initially bare ZrN(100), after replacing 4.8 N per nm² by 3 F each, reaction N(surface) + 3 HF(g) → 3 F(surface) + NH3(g), 0.84 nm² cell by r²SCAN+rVV10 (remark: not checked against measurements; a rebuilt layer, which a real surface needn't reach; its electronic state is in doubt) -> mean reaction energy (from zero up to this coverage) -4.30 eV, mean reaction energy (from 2.4 per nm² up to this coverage) -3.89 eV